* Ga7P2As3Sb2 (Cm): hybrid DFT (HSE06) absorption edge at α = 10 μm⁻¹ 2.400 eV, reflectance at 589 nm 34.89 %, optical constant n at 589 nm 3.868, k at 589 nm 0.255, optical constant n at 193 nm 1.476, k at 193 nm 2.836
* Ga4Al2P3As3 (Pm), uniaxial strain ∥ [100]: +2.4%: HSE06@PBE theoretical minimum direct energy gap 1.896 eV
* ordered ZnSe0.125Te0.875 (Pmm2): DFT-LDA (remark: doubtful) k at 589 nm 0.332, k at 193 nm 2.465
* Ge2ZnS2Te (P-3m1): MACE-MPA-0 (machine-learned potential) ΔE_f -0.20 eV/atom
* B2AsBi (R3m): DFT (r2SCAN) theoretical density 7.423 g/cm^3, mean distance to the closest neighbouring atom 2.158 Å, lattice constant a 3.639 Å, c-axis length 35.75 Å, mean Bi-site bond distance (CN = 4) 2.302 Å
* SrAg2Te2 (I4/mmm): DFT (PBEsol) lowest zone-center optical phonon frequency (negative if imaginary) 58.66 cm⁻¹
* Hf2Co (I4/mcm), on the lattice of Ta2Co: SCAN theoretical VBM–CBM gap 0.00 eV; vs experiment: unstrained Hf2Co (E9_3, Fd-3m): band gap = 0 eV (a metal, no gap)
* Y2S3 (Fddd), -2% biaxial strain in the (001) plane: r2SCAN-L theoretical minimum direct energy gap 1.954 eV; vs experiment: unstrained Y2S3 (monoclinic, P21/m): band gap = 2.58 eV
* SnMo3SSe7 (P3m1): hybrid DFT (HSE06) theoretical VBM–CBM gap 0.00 eV
* MgHf2B6 (P6/mmm): DFT (r2SCAN) density of states within about 0.2 eV of the Fermi energy 0.154 states/eV per atom, shear modulus (VRH average) 215.1 GPa, E_Hill 489.3 GPa, elastic modulus C11 561.5 GPa, elastic modulus C12 77.16 GPa, elastic modulus C13 78.04 GPa
* Mn5Ni7 (Cmmm): DFT (r2SCAN) V/N 12.0 A^3/atom
* Pd5NiGe4 (Pm): HSE12s V/N 15.3 A^3/atom
* InGa3Al4N8 (P3m1), +1.5% uniaxial strain along [0001]: EV93 theoretical VBM–CBM gap 1.52 eV
* CoOBr (Pmmn): DFT-LDA (remark: doubtful: it includes the strain energy of another functional's geometry) ΔE_f -1.01 eV/atom
* Fe2PtNi9 (P4/mmm): MACE-MPA-0 (machine-learned potential) lowest zone-center optical phonon frequency (negative if imaginary) 91.30 cm⁻¹
* Ba5Mg (C2/m): hybrid DFT (HSE06) ΔE_f 0.01 eV/atom